Computed values

Within PBEsol, the (11-20) surface of CoAl2 (P-3m1) (5.5 Å film) is found to have an E_vac − EF of 4.29 eV.

Within GW (G0W0 from PBE), CaBrCl (P2/m) is found to have a calculated energy band gap of 7.78 eV.